Cu1 O1 in P4$_2$/mmc; LDA; lowest optical phonon at the zone centre (negative if imaginary) 179.1 cm⁻¹
S1 Se1 Sn1 Zn1 in R3m; MACE-MPA-0 (machine-learned potential) (remark: doubtful: it relaxed to a cell whose proportions differ from the given one's by over 8%); lowest optical phonon at the zone centre (negative if imaginary) 15.18 cm⁻¹
C2 Nb1 Zr1 in P4/mmm; rev-vdW-DF2; lowest optical phonon at the zone centre (negative if imaginary) 216.2 cm⁻¹
Cd5 S3 Se2 in R3m; PET-OMAD-S+D3(BJ) (machine-learned potential); lowest optical phonon at the zone centre (negative if imaginary) 21.64 cm⁻¹
Nb1 P2 Ta1 in P3m1; PET-OMat-S (machine-learned potential); lowest optical phonon at the zone centre (negative if imaginary) -69.70 cm⁻¹
InGaN2 in P-4m2, +1% biaxial strain in the (001) plane; PBEsol; lowest optical phonon at the zone centre (negative if imaginary) 147.7 cm⁻¹
B1 In1 N1 P1 in P3m1; optB88-vdW; lowest optical phonon at the zone centre (negative if imaginary) 24.89 cm⁻¹
Pb2HfTiO6 in Pmm2, -1% biaxial strain in the (001) plane; PET-MAD-S 1.6 (machine-learned potential); lowest optical phonon at the zone centre (negative if imaginary) 35.55 cm⁻¹